{"formula": "ordered Sn0.25Si0.75", "sg": "P3m1", "xc": "r2SCAN+rVV10", "average DOS within approximately ±0.4 eV of the Fermi level [states/eV per atom]": 0.101}
{"formula": "Ti2RuNiGe2", "sg": "Pmn21", "case": "(110)-oriented surface, 9.7 Å film", "xc": "DFT (PBEsol)", "surface energy [J/m²]": 2.11}
{"formula": "B2 CoGa", "case": "tin at the gallium position, 1 in 16", "xc": "DFT (PBEsol)", "average DOS within approximately ±0.4 eV of the Fermi level [states/eV per atom]": 0.610, "near-EF spin polarization [%]": 11.22, "net μ_spin per cell [μ_B]": 2.803, "maximum atom-resolved spin moment [μ_B]": 0.219}
{"formula": "NbPt6Ni2", "sg": "C2/m", "case": "(001)-oriented surface, 11.5 Å film", "xc": "HSE06 hybrid DFT", "average DOS within approximately ±0.2 eV of the Fermi level [states/eV per atom]": 0.670}
{"formula": "Ga6Te2Se3S", "sg": "Cm", "case": "nanosheet, 2 layers", "xc": "r2SCAN+D3(BJ)", "conduction-band effective mass [m_0]": 0.30}
{"formula": "MgAc2NiO6", "sg": "Fm-3m", "case": "nitrogen at the oxygen position, 1 in 24", "xc": "r2SCAN meta-GGA", "unit-cell edge length a [Å]": 7.825, "average distance from the dopant site to its 2 nearest neighbors [Å]": 1.962, "ΔV/V (per-atom volumes) [%]": 0.392}
{"formula": "Sn3BiTe4", "sg": "R-3m", "case": "(10-10)-oriented surface, 5.3 Å film", "xc": "HSE06 hybrid DFT", "calculated band gap Eg [eV]": 0.00}
{"formula": "Hf2FeCo4Ni2", "sg": "C2", "xc": "MACE-MPA-0 (machine-learned potential)", "B0 [GPa]": 173}
{"formula": "VCr", "sg": "Fd-3m", "case": "(111) surface, 16.6 Å film", "xc": "HSE06 hybrid DFT", "calculated band gap Eg [eV]": 0.00}
{"formula": "MoRu6", "sg": "C2/m", "xc": "optB88-vdW", "average DOS within approximately ±0.2 eV of the Fermi level [states/eV per atom]": 1.081}
{"formula": "Nb4NiAs", "sg": "P4/mcc", "case": "tantalum at the niobium position, 1 in 16", "xc": "HSE06 hybrid DFT", "substitutional energy [eV]": -0.01}
{"formula": "Ni2AuIn2", "sg": "P4/mbm", "case": "zinc at the indium position, 1 in 12", "xc": "HSE06 hybrid DFT", "average DOS within approximately ±0.4 eV of the Fermi level [states/eV per atom]": 0.357}
{"formula": "Ag4TeO5", "sg": "I4/m", "xc": "DFT (PBEsol)", "B0 [GPa]": 94}
{"formula": "MgLaNO", "sg": "Pmc21", "case": "neutral vacant oxygen site, 32-atom cell, from the pure elements", "xc": "HSE06 hybrid DFT", "E_form [eV]": 6.00}
{"formula": "La3Cu2Zn7", "sg": "C2/m", "case": "(100) surface, 13.2 Å film", "xc": "DFT-LDA", "average DOS within approximately ±0.2 eV of the Fermi level [states/eV per atom]": 0.614}
{"formula": "BeHgS2", "sg": "I-42d", "case": "(110) surface, 7.7 Å film", "xc": "HSE06 hybrid DFT", "surface energy [J/m²]": 0.35}